DFT results

- trigonal Na2BaMgP2O8 (P-3), nitrogen atom occupying an oxygen lattice site (N_O) (5-fold site), 1 out of 24: DFT (LDA) (remark: doubtful: it includes the strain energy of another functional's geometry) substitution energy 5.60 eV
- orthorhombic Cu3PSe4 (Pmn21), tellurium atom occupying a phosphorus lattice site (Te_P), 1 out of 4: DFT (LDA) (remark: doubtful: it includes the strain energy of another functional's geometry) substitution energy 1.27 eV
- tetragonal CaLa2Zn(110) slab (P4mm), 10.3 Å slab: v2-sregTM work function 2.93 eV
- orthorhombic AgAlSTe (I212121), bromine atom occupying a tellurium lattice site (Br_Te), 1 out of 8: DFT-HSE06 computed widest gap near the Fermi level 1.474 eV, computed gap between filled and empty levels 0.000 eV
- Ta2MoN3 (P-6m2), (11-20) surface, 5.8 Å film: DFT-r2SCAN surface energy 2.75 J/m²
- L12 VPd3, molybdenum atom occupying a vanadium lattice site (Mo_V), dopant: Mo, 25%: WC (remark: doubtful: the average over energy may be far from the value at the Fermi level itself, and can even change the other way) density of states within about 0.4 eV of the Fermi level 0.987 states/eV per atom, spin polarisation near the Fermi level 71.98 %
- Hf2Nb3TiC6 (C2/m), (100) surface, 9.5 Å film: r²SCAN+SOC (remark: doubtful: it includes the strain energy of another functional's geometry) surface energy 3.61 J/m²
- CoTeI (C2/m), sheet, 1 layer: r²SCAN+rVV10 formation energy -0.21 eV per atom